First-principles data

orthorhombic CsRbGa$_{2}$As$_{2}$O$_{7}$ (space group Imm2) / DFT-r2SCAN / electron effective mass along the a axis 1.2 m_0 / m$_{e}$*[010] 1.3 m_0 / effective electron mass in the c direction 1.9 m_0
orthorhombic TlV$_{2}$SbO$_{8}$ (space group Pnma) / DFT-r2SCAN / m$_{e}$*[010] 1.4 m_0 / electron effective mass along the a axis 10 m_0 / effective electron mass in the c direction 15 m_0
tetragonal ordered Cs$_{0.5}$Rb$_{0.5}$SrBi (space group P4mm) / r2SCAN+rVV10 / electron effective mass in the ab plane 0.19 m_0 / effective electron mass in the c direction 0.24 m_0
CrTi3(PO4)6 (space group R3) / DFT-r2SCAN / electron effective mass in the ab plane 31 m_0 / effective electron mass in the c direction 28 m_0
orthorhombic LaMnGaO$_{5}$ (space group Pbam) / r2SCAN+U / m$_{e}$*[010] 2.6 m_0 / effective electron mass in the c direction 4.7 m_0 / electron effective mass along the a axis 4.8 m_0
monoclinic PbSCl (space group C2/m) / r2SCAN+rVV10 / effective mass of electrons at an angle of 9° to the normal of the ab plane 0.64 m_0 / electron mass 9° off the a-axis 0.80 m_0 / m$_{e}$*[010] 0.85 m_0
monoclinic Ag$_{3}$PdF$_{7}$ (space group Cm) / DFT-r2SCAN / effective electron mass at 12° to the a* axis 1.9 m_0 / m$_{e}$*[010] 3.5 m_0 / m$_{e}$* at 12° from c 4.0 m_0
rhombohedral NaLi$_{2}$SbBr$_{6}$ (space group R3) / r2SCAN+rVV10 / electron effective mass in the ab plane 1.1 m_0 / effective electron mass in the c direction 4.3 m_0